DFT results

Within DFT-r2SCAN, an O atom (bonded to 4 In; 3.80 Å from the defect) at an O vacancy holding one H (charge -1; as H on metal; the missing O was bonded to 2 In and 2 Zn; nearest metals Zn at 1.8 Å, In at 1.8 Å, Zn at 2.3 Å, In at 2.3 Å and Zn at 3.3 Å) in In-Zn-O in the amorphous phase (In:Zn at. ratio 2:1) (remark: such values missed their lab check; a learned potential made the glass; the structure isn't a minimum in HSE06; it may ionize in a larger cell; metals trap two of the electrons, and in HSE06 such forms are almost never as stable as charge +1) is found to have a ¹⁷O quadrupole coupling C_Q (eQV_zz/h) of -1.70 MHz and an asymmetry parameter η of the electric field gradient tensor of 0.88.
Within DFT-r2SCAN, an O atom (bonded to 4 Zn; 3.42 Å from the defect) at an O vacancy holding one H (charge -1; as H on metal; the missing O was bonded to 1 In and 3 Zn; nearest metals In at 1.5 Å, Zn at 1.8 Å, Zn at 1.9 Å, Zn at 2.2 Å and In at 3.3 Å) in In-Zn-O in the amorphous phase (In:Zn at. ratio 1:3) (remark: such values missed their lab check; a learned potential made the glass; it may ionize in a larger cell; metals trap two of the electrons, and in HSE06 such forms are almost never as stable as charge +1) is found to have a ¹⁷O quadrupole coupling C_Q (eQV_zz/h) of 2.33 MHz and an asymmetry parameter η of the electric field gradient tensor of 0.53.